HSE06 run on (001)-oriented monoclinic In2Te surface [C2/m], 6.2-Å-thick slab finished: theoretical energy gap = 0.00 eV
HSE06 run on (110)-oriented monoclinic Pd3Ni7 surface [C2/m], 10.4-Å-thick slab finished: theoretical energy gap = 0.00 eV
HSE06 run on hexagonal Sc2AsTe [P63/mmc] finished: theoretical energy gap = 0.00 eV
HSE06 run on (010)-oriented orthorhombic KNaC2 surface [Pnma], 13.6-Å-thick slab finished: theoretical energy gap = 4.59 eV
PBEsol run on Ta4NbMo5 [P4/mmm], (110) surface, 9.0 Å film finished: theoretical energy gap = 0.00 eV
PBEsol run on (11-20)-oriented rhombohedral Sc2In2S surface [R-3m], 5.2-Å-thick slab finished: theoretical energy gap = 0.00 eV
PBEsol run on Rh5Ge2Si [Pbam], (100) surface, 13.4 Å film finished: theoretical energy gap = 0.00 eV
HSE06 run on Y2PdAg [P4/mmm] finished: theoretical energy gap = 0.00 eV